LiUO2(BO3) [P21/c], at 300 K by r2SCAN → median group speed of heat-carrying modes in the direction of best heat conduction 1.9 km/s, median lifetime of the phonons responsible for heat conduction along the easiest heat-flow direction 8.2 ps
Cs3V2Br9 [P63/mmc], at 300 K by r2SCAN+U+rVV10 → lattice heat conductivity 0.42 W/mK, isotopically pure lattice thermal conductivity 0.42 W/mK, lattice thermal conductivity of a polycrystal with 100 nm grains 0.38 W/mK, lattice thermal diffusivity 0.34 mm²/s, isochoric heat capacity Cv 1.23 MJ/(m³ K), heat-capacity-weighted anharmonic linewidth (% of frequency) 4.8
alpha-BaSn(PO4)2 by r2SCAN (remark: without LO-TO splitting) → highest phonon wavenumber at q = 0 (without LO–TO splitting) 1187 cm-1
SrAu2P4 [Fddd] by HSE06 + spin-orbit coupling → intrinsic Seebeck coefficient along the c axis at 300 K -893 μV/K, intrinsic Seebeck coefficient along the c axis at 600 K -558 μV/K, intrinsic Seebeck coefficient along the c axis at 900 K -445 μV/K